Calculated properties

At the r²SCAN+rVV10 level, the ligand transfer F* + SnCl4 → Cl* + SnFCl3, which hands Cl to a top Al atom (originally bonded to 6 F) on α-AlF3(01-12) at its sixfold-coordinated site (1.92 nm² surface cell) shows an equilibrium length of the newly formed Cl-Al bond in the optimized product structure of 2.14 Å.